DFT results

formula & space group & theory & result \\
\hline
RaBiBS4 & C2/m & r²SCAN shifted to the HSE06 gap + spin-orbit coupling & static refractive index n(0) 2.52; electronic dielectric constant 6.35; 589 nm refractive index 2.78; double refraction at long wavelengths 0.447; 589 nm birefringence 0.709; energy at which direct absorption first reaches 1 per micrometre 2.69 eV \\
CsRbCl2F8 & I-4 & HSE06 & calculated E_gap 5.29 eV \\
Tl3Bi2ScTe6 & C2/m & r²SCAN+rVV10 & Bi-site V_zz -4.24 ×10²¹ V/m²; Bi quadrupolar asymmetry parameter η_Q 0.02; modulus of the bismuth nuclear quadrupole coupling e²Qq/h 43.3 MHz; highest Bi NQR frequency 7.22 MHz; Sc-site V_zz 0.162 ×10²¹ V/m²; Sc quadrupolar asymmetry parameter η_Q 0.73 \\
YHf2P3 & P-3m1 & r²SCAN & compression modulus 129 GPa \\
Zn2PdF8 & C2/m & r²SCAN & Zn-site V_zz -2.93 ×10²¹ V/m²; Zn quadrupolar asymmetry parameter η_Q 0.29; modulus of the zinc nuclear quadrupole coupling e²Qq/h 8.65 MHz; highest Zn NQR frequency 2.55 MHz \\
Y4Fe3IrSi4 & P-4m2 & r²SCAN & maximum ρλ over the transport axes 47.4 ×10⁻¹⁶ Ω m²; transport spin polarization 29 % \\
Zr6Ir7Ga16 & Fm-3m & r²SCAN & wavelength at the reflectance minimum 700 nm; dip reflectivity R_dip 46 % \\
τ-boride Ni21B6Sb2 & - & r²SCAN & formation enthalpy -0.24 eV atom⁻¹ \\
NiRhO4 & I41md & r²SCAN+U & nickel site moment 1.15 Bohr magnetons; rhodium site moment -0.08 Bohr magnetons \\
C16H24Mn2N2O10 & P-1 & r²SCAN+rVV10 & maximum sphere-projected spin moment 4.02 Bohr magnetons \\
AsS2 & C2 & r²SCAN+rVV10 & elastic stiffness constant C11 101 GPa; elastic stiffness constant C12 22.5 GPa; elastic stiffness constant C13 14.1 GPa; elastic stiffness constant C22 27.2 GPa; elastic stiffness constant C23 5.5 GPa; elastic stiffness constant C33 23.0 GPa \\
Pd4Pt5Zn4 & I4/m & r²SCAN & formation enthalpy -0.42 eV atom⁻¹ \\
Pt2In3 & P-3m1 & r²SCAN & volume 20.1 Å3/atom \\
Ca2Pd4As3 & I-4m2 & r²SCAN & ratio of absorption cross-section to particle volume for a small sphere suspended in water at wavelengths of 400 to 700 nm 22 μm²/μm³; ratio of absorption cross-section to particle volume for a small sphere suspended in water at wavelengths of 700 to 1350 nm 7.8 μm²/μm³ \\
AgPdO3 & Cmmm & r²SCAN & elastic stiffness constant C44 12.5 GPa; elastic stiffness constant C55 42.0 GPa; elastic stiffness constant C66 95.1 GPa \\
Ba2Ca(BO3)2 & C2/m & r²SCAN & modulus of the calcium nuclear quadrupole coupling e²Qq/h 1.70 MHz; highest Ca NQR frequency 0.363 MHz; B-site V_zz 2.66 ×10²¹ V/m²; B quadrupolar asymmetry parameter η_Q 0.04; modulus of the boron nuclear quadrupole coupling e²Qq/h 2.61 MHz; highest B NQR frequency 1.31 MHz \\